| compound | symmetry | functional | remark | formation energy per atom [eV per atom] |
|---|---|---|---|---|
| ScSb3STe5 | R3m, rhombohedral | rVV10 | - | -0.41 |
| LuAu2In2 intermetallic | I4/mmm, tetragonal | PET-OMat-S (machine-learned potential) | - | -0.43 |
| MnPd7 | Fm-3m | DFT-LDA | not the ground state; doubtful: it includes the strain energy of another functional's geometry | -0.01 |
| BaNiZnAl2 intermetallic | I4mm, tetragonal | HSE | - | -0.23 |
| La2AgCu3 intermetallic | Pmm2, orthorhombic | r²SCAN | - | -0.21 |
| Ca2Ga2Al2Se3S5 | P1, triclinic | HSE | - | -1.30 |
| MgCdSeTe | Cc, monoclinic | r²SCAN | - | -0.95 |
| Ru5Pt3 | Amm2 | HSE | - | 0.11 |